Simulation summary

According to r²SCAN+D3(BJ), Cu2Te3V (#11) has a net spin moment of 0.22 μB per atom.
According to HSE06 hybrid DFT, Br5ClRb2Ti (#107) (in the unit cell of Rb2ZrClBr5) has a theoretical min. direct gap of 2.818 eV and a median optical excitation energy of 8.557 eV.